DFT results

With DFT (r2SCAN), we obtain for Ca<sub>3</sub>CrO<sub>4</sub>F (I4/mcm, No. 140) a net spin moment of 0.00 μB/atom.
Calculations on WMo2Si6 (C222) (-0.75% biaxial strain in the (010) plane) with DFT (PBEsol) yield an atomic volume of 13.1 Å³/atom.